Computed values

## cubic TiNbTa₄ (space group F4̄3m, No. 216), fixed TiNbCr₄ cell
DFT (r2SCAN) results
average DOS within approximately ±0.2 eV of the Fermi level: 0.817 states/eV per atom

## tetragonal AgIr₇ (space group P4/mmm, No. 123)
hybrid DFT (HSE06) results
average DOS within approximately ±0.2 eV of the Fermi level: 0.703 states/eV per atom

## tetragonal ordered HgGe₀.₅Sn₀.₅Bi₂ (space group I4̄, No. 82)
r2SCAN+SOC results
average DOS within approximately ±0.2 eV of the Fermi level: 0.162 states/eV per atom

## orthorhombic Au₄SnIn (space group Cmmm, No. 65)
optB86b-vdW results
average DOS within approximately ±0.2 eV of the Fermi level: 0.338 states/eV per atom

## orthorhombic NiSi₂P₃ (space group Imm2, No. 44), uniaxial [100] strain of +3%
DFT (r2SCAN) results
average DOS within approximately ±0.2 eV of the Fermi level: 0.272 states/eV per atom
uniaxial stress (tension positive): 4.109 GPa

## rhombohedral In₂SbAlAs₄ (space group R3m, No. 160)
hybrid DFT (HSE06) results
average DOS within approximately ±0.2 eV of the Fermi level: 0.103 states/eV per atom

## cubic CdRuPdIn (space group F4̄3m, No. 216)
MS2 results
average DOS within approximately ±0.2 eV of the Fermi level: 0.433 states/eV per atom
average Fermi velocity: 5.289 10⁵ m/s

## TiMoCo6 (space group P4/mmm), on the lattice of TiMoRu6
BLYP results
remark: doubtful
average DOS within approximately ±0.2 eV of the Fermi level: 1.082 states/eV per atom
DOS spin polarization near E_F: -84.17 %
highest spin moment of any atom: 0.969 μB

## hexagonal ZrVB₄ (space group P6/mmm, No. 191), fixed TaVB₄ cell
AM05 results
average DOS within approximately ±0.2 eV of the Fermi level: 0.284 states/eV per atom

## SrNi2Cu3 (space group P6/mmm), on the lattice of SrNi2Zn3
DFT (r2SCAN) results
average DOS within approximately ±0.2 eV of the Fermi level: 0.690 states/eV per atom
highest spin moment of any atom: 0.027 μB
intraband plasma frequency ω_p (isotropic average): 4.012 eV
bare in-plane plasma frequency ω_p,ab: 3.832 eV
c-axis Drude plasma frequency: 4.349 eV
directionally averaged resistivity–mean free path product: 14.66 10⁻¹⁶ Ω m²

## cubic PdAg₃ (space group Pm3̄m, No. 221)
r2SCAN+SOC results
remark: doubtful
average DOS within approximately ±0.2 eV of the Fermi level: 0.249 states/eV per atom

## orthorhombic LaYAl₂ (space group Amm2, No. 38), fixed LaYGa₂ cell
DFT (r2SCAN) results
average DOS within approximately ±0.2 eV of the Fermi level: 0.763 states/eV per atom
average Fermi velocity: 2.454 10⁵ m/s
intraband plasma frequency ω_p (isotropic average): 2.281 eV
directionally averaged resistivity–mean free path product: 27.87 10⁻¹⁶ Ω m²

## rhombohedral NiMoO₃ (space group R3̄, No. 148), +1% isotropic strain within the (0001) plane
DFT (r2SCAN) results
average DOS within approximately ±0.2 eV of the Fermi level: 0.328 states/eV per atom
DOS spin polarization near E_F: 69.09 %
highest spin moment of any atom: 1.496 μB
strain energy E_s: 1.963 meV/atom
mean in-plane stress σ_∥ (positive = tensile): 2.943 GPa

## tetragonal Ti₃Ru₂Ga (space group P4/mmm, No. 123)
vdW-DF-cx results
average DOS within approximately ±0.2 eV of the Fermi level: 0.635 states/eV per atom

## tetragonal Sr₂IrGaN (space group P4/mmm, No. 123)
r2SCAN+SOC results
average DOS within approximately ±0.2 eV of the Fermi level: 0.564 states/eV per atom

## orthorhombic PtPd₂ (space group Cmcm, No. 63), uniaxial [001] strain of -4.5%
hybrid DFT (HSE06) results
average DOS within approximately ±0.2 eV of the Fermi level: 1.031 states/eV per atom

## CaLu3 (space group P-6m2)
hybrid DFT (HSE06) results
average DOS within approximately ±0.2 eV of the Fermi level: 0.942 states/eV per atom
average Fermi velocity: 2.035 10⁵ m/s

## rhombohedral TiMo₆ (space group R3̄m, No. 166)
DFT-PBEsol results
average DOS within approximately ±0.2 eV of the Fermi level: 0.506 states/eV per atom
polycrystalline shear modulus in the Voigt-Reuss-Hill approximation: 111.9 GPa
VRH-averaged elastic modulus E: 292.9 GPa
C11: 396.5 GPa
C12: 177.0 GPa
C13: 194.0 GPa

## trigonal MgIr₂Sn₂ (space group P3̄m1, No. 164), +1.5% isotropic strain within the (112̄0) plane
hybrid DFT (HSE06) results
average DOS within approximately ±0.2 eV of the Fermi level: 0.316 states/eV per atom
strain energy E_s: 6.581 meV/atom
mean in-plane stress σ_∥ (positive = tensile): 3.608 GPa

## orthorhombic Sc₃As₂S (space group Immm, No. 71), -2% isotropic strain within the (100) plane
DFT-PBEsol results
remark: doubtful: the average over energy may be far from the value at the Fermi level itself, and can even change the other way
average DOS within approximately ±0.2 eV of the Fermi level: 0.289 states/eV per atom

## cubic V₃Ru (space group Pm3̄n, No. 223)
DFT (r2SCAN) results
remark: doubtful: the average over energy may be far from the value at the Fermi level itself, and can even change the other way
average DOS within approximately ±0.2 eV of the Fermi level: 0.775 states/eV per atom

## PtSi4C4Sn (space group P3m1), +1.5% biaxial strain in the (11-20) plane, other dimensions held
HSE12s+SOC results
average DOS within approximately ±0.2 eV of the Fermi level: 0.135 states/eV per atom
strain energy E_s: 8.253 meV/atom
mean in-plane stress σ_∥ (positive = tensile): 6.779 GPa

## cubic CaAg₂Sn (space group Fm3̄m, No. 225)
LDA (VWN)+SOC results
average DOS within approximately ±0.2 eV of the Fermi level: 0.248 states/eV per atom

## V (space group Pm-3n)
DFT (LDA) results
average DOS within approximately ±0.2 eV of the Fermi level: 1.413 states/eV per atom